Q: What does PW91 give for CoAu3Cu2Sn6 [P-3m1, no. 164]?
A: The average DOS within approximately ±0.4 eV of the Fermi level is 0.443 states/eV per atom.

Q: What does PBE give for hexagonal Mg2Ni (+2.4% biaxial strain in the (11-20) plane, other dimensions held)?
A: The average DOS within approximately ±0.4 eV of the Fermi level is 0.542 states/eV per atom, the strain-induced change in total energy is 8.996 meV atom⁻¹ and the average in-plane normal stress (+ tensile, − compressive) is 3.350 GPa.

Q: What does LDA give for Ga2NP [P3m1, no. 156] (at 1.5 GPa)?
A: The average DOS within approximately ±0.4 eV of the Fermi level is 0.059 states/eV per atom.

Task: estimate the LDA result for Ga5AlN5P [P3m1, no. 156] (at 16 GPa).
Answer: average DOS within approximately ±0.4 eV of the Fermi level 0.063 states/eV per atom

Task: estimate the PBEsol result for Mg14CuCoO16 [P4/mmm, no. 123] (-3% biaxial strain in the (001) plane) (remark: doubtful: the run may have ended in a false, metastable or unconverged electronic or spin state).
Answer: average DOS within approximately ±0.4 eV of the Fermi level 0.226 states/eV per atom, spin polarization near E_F -33.51 % and maximum local spin moment 2.249 μB

Q: What does r2SCAN give for LiAg2Sn [P4/mmm, no. 123]?
A: The average DOS within approximately ±0.4 eV of the Fermi level is 0.303 states/eV per atom and the ΔE relative to the Fm-3m configuration is 45.33 meV atom⁻¹.

Q: What does PBE give for Co4GeSi3 [P2_1, no. 4] (at 7.5 GPa)?
A: The average DOS within approximately ±0.4 eV of the Fermi level is 0.365 states/eV per atom.

Task: estimate the PBE+D3(BJ) result for TaPI [P-6m2, no. 187] (+1.5% shear strain between [11-20] and [1-100]).
Answer: average DOS within approximately ±0.4 eV of the Fermi level 0.582 states/eV per atom, strain-induced change in total energy 0.770 meV atom⁻¹ and shear stress component 0.747 GPa

Q: What does PBEsol give for ζ-Mn2N [Pbcn] (+2.4% uniaxial strain along [001], other dimensions held)?
A: The average DOS within approximately ±0.4 eV of the Fermi level is 0.754 states/eV per atom, the spin polarization near E_F is 3.18 % and the maximum local spin moment is 2.152 μB.
When unstrained Mn2N (orthorhombic, Pbcn) is measured, the ordered moment is 1.6 μB (for Mn, 120 K).

Task: estimate the PBEsol result for MoTiSe3Te [P21/m] (+1% uniaxial strain along [100]).
Answer: average DOS within approximately ±0.4 eV of the Fermi level 0.356 states/eV per atom

Q: What does PBE give for arsenopyrite-type CoSb2?
A: The average DOS within approximately ±0.4 eV of the Fermi level is 0.260 states/eV per atom.

Q: What does PBEsol give for Nb3AlC2 [P6_3/mmc, no. 194]?
A: The average DOS within approximately ±0.4 eV of the Fermi level is 0.282 states/eV per atom.